DFT results

| Compound | Symmetry | Functional | Remark | Formation energy [eV/atom] |
|---|---|---|---|---|
| AuZrPO5 | C2/c | r2SCAN+D3(BJ) | doubtful: it includes the strain energy of another functional's geometry | -2.36 |
| Rb2Cd2SnTe4 | C2/m | GGA-PBEsol | - | -0.61 |
| Ag2SnF6 | P-31m | r2SCAN+D3(BJ)-ATM | - | -2.07 |
| PtPd2NiGe2 | P-4m2 | GGA-PBEsol | - | -0.50 |
| Y2ZrAg3 | P-3m1 | r²SCAN | - | -0.16 |
| Au3BiSe4 | C2/m | r²SCAN | - | -0.11 |
| ScRuPtSn | I-4m2 | PET-MAD-S 1.6 (machine-learned potential) | - | -0.76 |
| Zr4S3Se2Te3 | P3m1 | rVV10 | - | -1.11 |
| Li2Ta3Nb3O16 | C2 | DFT-LDA | doubtful: it includes the strain energy of another functional's geometry | -3.14 |
| Ge3C5 | P1 | MS-PBEl | doubtful: it includes the strain energy of another functional's geometry | 0.77 |
| GaAl4As5 | Cm | DFT-LDA | - | -0.46 |
| FrCdICl2 | P4/mmm | LAK | - | -1.64 |